Simulation summary

Formula  Case  Method  Remark  Result
pristine (100) surface of TiN  reaction TiCl4 → TiCl3* + Cl* at a full inhibitor layer of acetylacetone (enol) (bound by Hacac → C5H7O2* + ½ H2; 3.4 per nm²), less one molecule per cell,, surface cell area 1.78 nm², p = 10 Pa  transition-state theory on rev-vdW-DF2//r2SCAN+rVV10  not checked against measurements; from a constrained structure, not a true saddle; the adsorbed precursor is ionized, so this holds only at about one per cell; the rate leaves out the wait in a deeper state, so may be far too fast; the top may be a constrained point on the way into the layer; with estimated vibrations  log₁₀ of the net reaction rate per surface site (s⁻¹) at 150 °C, side reactions ignored 4.1; log₁₀ of the net reaction rate per surface site (s⁻¹) at 250 °C, side reactions ignored 3.6; log₁₀ of the net reaction rate per surface site (s⁻¹) at 350 °C, side reactions ignored 3.2
bare (0001) face of ruthenium  reaction [C2H5O]* + Ru(EtCp)2 → EtCp* + [C2H5O]Ru(EtCp) (Ru(EtCp)2 = bis(ethylcyclopentadienyl)ruthenium) at a full inhibitor layer of ethanol (bound by EtOH → C2H5O* + ½ H2; 5.7 per nm²), surface cell area 1.57 nm², p = 10 Pa  transition-state theory on optB88-vdW//r2SCAN+rVV10  not checked against measurements; from a constrained structure, not a true saddle; the separated products may be too high; the top may be a constrained point on the way into the layer; with estimated vibrations  log₁₀ of the net reaction rate per surface site (s⁻¹) at 150 °C, side reactions ignored -28.1; log₁₀ of the net reaction rate per surface site (s⁻¹) at 250 °C, side reactions ignored -22.3; log₁₀ of the net reaction rate per surface site (s⁻¹) at 350 °C, side reactions ignored -18.8
a-Si₃N₄ slab terminated by NH₂ (4.3 nm⁻²) and NH (4.3 nm⁻²)  reaction N-H* + MoCl5 → N-MoCl4* + HCl at a full inhibitor layer of 1,2,4-triazole (bound by triazole + NH2* → C2H2N3* + NH3; 3.4 per nm²), surface cell area 1.16 nm², p = 10 Pa  transition-state theory on rev-vdW-DF2//r2SCAN+rVV10  not checked against measurements; its edge-sharing tetrahedra may be unusually reactive; one patch of a glass that a learned potential made; the slab has a lower form; with estimated vibrations  log₁₀ of the net reaction rate per surface site (s⁻¹) at 250 °C, side reactions ignored -17.7; log₁₀ of the net reaction rate per surface site (s⁻¹) at 400 °C, side reactions ignored -14.2; log₁₀ of the net reaction rate per surface site (s⁻¹) at 550 °C, side reactions ignored -12.0
a-SiO₂ slab with 4.1 surface OH per nm²  reaction O-[C8H11O2Si]* + Hf(NMe2)4 → O-Hf(NMe2)3* + [C8H11O2Si]NMe2 (Hf(NMe2)4 = tetrakis(dimethylamido)hafnium) at a full inhibitor layer of trimethoxy(phenyl)silane (bound by SiPh(OMe)3 + H* → SiC8H11O2* + CH4O; 2.1 per nm²), less one molecule per cell,, surface cell area 1.45 nm², p = 10 Pa  transition-state theory on rev-vdW-DF2//r2SCAN+rVV10  not checked against measurements; from a constrained structure, not a true saddle; one patch of a glass that a learned potential made; the reference layer relaxed to a lower form; the slab has a lower form; with estimated vibrations  log₁₀ of the net reaction rate per surface site (s⁻¹) at 150 °C, side reactions ignored -8.2; log₁₀ of the net reaction rate per surface site (s⁻¹) at 250 °C, side reactions ignored -7.5; log₁₀ of the net reaction rate per surface site (s⁻¹) at 350 °C, side reactions ignored -7.0